formula & space group & system & functional & result \\
\hline
Mg$_{2}$ZnCd$_{2}$S$_{2}$Te$_{3}$ & Cm, monoclinic & - & r2SCAN+D3(BJ)-ATM & harmonic mean of the directional hole effective masses 0.531 m_e \\
AuNO$_{2}$F$_{6}$ & P2/m, monoclinic & at 1.5 GPa & r2SCAN+D3(BJ) & lattice parameter along the a axis 4.647 Å; b-axis length 5.466 Å; c-axis lattice parameter 4.783 Å; ρ 4.885 g/cm3; mean nearest-neighbour distance 1.668 Å; shortest Au nearest-neighbour distance 1.904 Å \\